We ran DFT-r2SCAN on PdNi2Sn (space group P4/mmm, tetragonal) and found that its electronic density of states near the Fermi level (within about 0.4 eV) is 0.720 states/eV per atom.
When SbTeSe (space group C2/m, monoclinic) is calculated with PET-OMAD-S (machine-learned potential) (remark: without LO-TO splitting), the highest-frequency Γ mode without LO–TO splitting is 205 1/cm.